orthorhombic Ta2Rh3 (space group No. 43), (010) slab, 6.6-Å-thick slab | HSE12s | calculated VBM–CBM gap 0.00 eV
trigonal Cs2PtF6 (space group No. 164), Sr substitutional on Cs (Sr(Cs)), 25% Sr doping | DFT-LDA | calculated maximum gap around the Fermi energy 1.616 eV | calculated energy separation between the highest filled and lowest empty states 0.580 eV